Computed values

Calculations on a (001) slab of Cu (14.3 Å film) with DFT-r2SCAN yield a ⟨d_NN⟩ of 2.509 Å, a vertical distance between the film's topmost and bottommost nuclei of 12.42 Å and a minimum distance between any two atoms of 2.489 Å. With DFT-PBEsol, we obtain for a (100) slab of TaSiAs [#129] (7.0 Å film) a ⟨d_NN⟩ of 2.561 Å, a vertical distance between the film's topmost and bottommost nuclei of 5.247 Å and a minimum distance between any two atoms of 2.455 Å. With DFT-r2SCAN, we obtain for a (112̄0) slab of Ca₂PI [#166] (4.3 Å film) a ⟨d_NN⟩ of 2.810 Å, a vertical distance between the film's topmost and bottommost nuclei of 2.675 Å and a minimum distance between any two atoms of 2.697 Å. With DFT (LDA), we obtain for the (100) surface of ScIn3Te4 [I-42m] (12.4 Å film) a ⟨d_NN⟩ of 2.919 Å, a vertical distance between the film's topmost and bottommost nuclei of 11.24 Å and a minimum distance between any two atoms of 2.747 Å. With PBE+D3(BJ), we obtain for a sheet of WMoTe4 [Pmn21] (2 layers) a ⟨d_NN⟩ of 2.734 Å, a distance between the outermost atomic planes of 10.97 Å and a mean interlayer d-spacing of 6.823 Å. With DFT-PBEsol, we obtain for the (11-20) surface of SnGeSeTe [R3m] (4.2 Å film) a ⟨d_NN⟩ of 2.658 Å, a vertical distance between the film's topmost and bottommost nuclei of 2.126 Å and a minimum distance between any two atoms of 2.554 Å. Calculations on the (001) surface of rock-salt VC [Fm-3m] (6.3 Å film) with DFT-PBE yield a ⟨d_NN⟩ of 2.014 Å, a vertical distance between the film's topmost and bottommost nuclei of 4.270 Å and a minimum distance between any two atoms of 1.944 Å. Calculations on a (112̄0) slab of NbMoB₄ [#191] (6.2 Å film) with DFT-PBEsol yield a ⟨d_NN⟩ of 1.944 Å, a vertical distance between the film's topmost and bottommost nuclei of 4.637 Å and a minimum distance between any two atoms of 1.713 Å. With DFT-PBE, we obtain for the (001) surface of NdO [Fm-3m] (5.0 Å film) a ⟨d_NN⟩ of 2.421 Å, a vertical distance between the film's topmost and bottommost nuclei of 2.466 Å and a minimum distance between any two atoms of 2.421 Å. With DFT-PBEsol, we obtain for a (0001) slab of AuAg₃ [#194] (7.0 Å film) a ⟨d_NN⟩ of 2.862 Å, a vertical distance between the film's topmost and bottommost nuclei of 4.702 Å and a minimum distance between any two atoms of 2.852 Å. Calculations on a (010) slab of BiSb₃S₂Te₄ [#8] (6.3 Å film) with DFT-PBE yield a ⟨d_NN⟩ of 2.705 Å, a vertical distance between the film's topmost and bottommost nuclei of 5.155 Å and a minimum distance between any two atoms of 2.420 Å. Calculations on a (112̄0) slab of GaAlN₂ [#156] (7.9 Å film) with DFT-PBE yield a ⟨d_NN⟩ of 1.871 Å, a vertical distance between the film's topmost and bottommost nuclei of 6.462 Å and a minimum distance between any two atoms of 1.802 Å.